First-principles data

formula  space group  system  theory  remark  equilibrium activation energy of diffusion by vacancies, from its most stable site [eV]
Ta  #229  dissolved Mo  optB86b-vdW on r2SCAN geometries  the same calculation in r2SCAN missed its lab check on differences between solutes  4.38
Cu  #225  dissolved Ti  DFT (r2SCAN)  this method missed its lab check on differences between solutes  1.85